{"compound": "tetrataenite (NiFe)", "system": "(001) plane strained biaxially by -0.5%", "method": "EAM (force field)", "lowest optical phonon frequency at Γ (imaginary shown as negative) [1/cm]": 371.1}